Simulation summary

Calculations on substitutional La on the Sr site in tetragonal Au₂SrO₄ (I4₁/a, No. 88) with r2SCAN with HSE06 band edges (remark: further charges may be stable) yield a number of singly occupied orbitals in the +1 charge state of 0.00 and a number of singly occupied orbitals in the 0 charge state of 1. With r2SCAN with HSE06 band edges, we obtain for Cr on Cu's site in Cu2In2SeS3 (C2) a number of singly occupied orbitals in the +1 charge state of 4 and a number of singly occupied orbitals in the 0 charge state of 5. With r2SCAN+rVV10 with HSE06 band edges, we obtain for Te vacancy in Sn3TeSe8 (R-3m) a number of singly occupied orbitals in the +2 charge state of 0.00, a number of singly occupied orbitals in the +1 charge state of 1 and a number of singly occupied orbitals in the 0 charge state of 0.00. With r2SCAN with HSE06 band edges, we obtain for substitutional Cl on the O site in orthorhombic WLu₂O₆ (P2₁2₁2₁, No. 19) (site at 0.18 0.64 0.82, multiplicity 4, Wyckoff letter a) a number of singly occupied orbitals in the +1 charge state of 0.00 and a number of singly occupied orbitals in the 0 charge state of 1.